Computed values

HSE06 hybrid DFT predicts that ordered Mg₀.₂₅Hg₀.₂₅Zn₀.₅Se (#156) has a theoretical band gap Eg of 1.35 eV.
TPSSh predicts that Ag₂Zn₂TeO₆ (#12) (at 16 GPa) has a theoretical band gap Eg of 0.94 eV.
HISS gives CoCuAl₂ (#26) (remark: doubtful) a theoretical band gap Eg of 0.00 eV.
RS-DDH predicts that CsScS₂O₈ (#164) has a theoretical band gap Eg of 8.42 eV.
GW (G₀W₀@HSE06) predicts that Cu₂CdSiSeTe₃ (#8) (-3% uniaxial strain along [100]) has a theoretical band gap Eg of 1.30 eV.
WC predicts that Si₇C (#115) has a theoretical band gap Eg of 0.00 eV.
OFR2 predicts that Li₃UO₄ (#139) (+2% uniaxial strain along [100]) has a theoretical band gap Eg of 0.67 eV.
GGA-PBEsol gives MoSiC₂ (#186) a theoretical band gap Eg of 0.00 eV.
GW (G₀W₀@r2SCAN) predicts that CaAl₂As₂ (#166) has a theoretical band gap Eg of 1.07 eV.
DFT-LDA gives HfZrCN (#25) a theoretical band gap Eg of 0.00 eV.
r2SCAN+D3(BJ) predicts that RbTaSI4 (C2) (on the lattice of RbTaSBr4) has a theoretical band gap Eg of 1.01 eV.
HSE06 hybrid DFT predicts that Cs₂CdGeS₄ (#82) has a theoretical band gap Eg of 3.21 eV.
HSE06 hybrid DFT gives LaCr₂Si₂C (#123) (+1% uniaxial strain along [001], other dimensions held) a theoretical band gap Eg of 0.00 eV.
DFT-LDA predicts that Ga₂AlNP₂ (#119) (-1.5% uniaxial strain along [001]) has a theoretical band gap Eg of 0.74 eV.
r2SCAN+D4 gives Zn₂AgInTe₄ (#121) a theoretical band gap Eg of 1.08 eV.
r2SCAN meta-GGA predicts that Ba₂CuO₃ (#71) (+1.5% biaxial strain in the (001) plane) has a theoretical band gap Eg of 0.00 eV.